First-principles data

a single Cu adatom at an A step (with a square microfacet) of Rh(111) / RPBE / E_step − E_terrace (adatom at the lower step edge): -0.681 eV
single Cu adatom at an Sb-substituted A-type step of Cu(111), with every second edge atom replaced by Sb / PBEsol (remark: the adatom is metastable, as it's lower once it enters or rearranges the surface; the added element's arrangement is assumed) / E_step − E_terrace (adatom at the lower step edge): -0.553 eV
single rhodium adatom at a close-packed step of Mo(110) / PBEsol / E_step − E_terrace (adatom at the lower step edge): -0.353 eV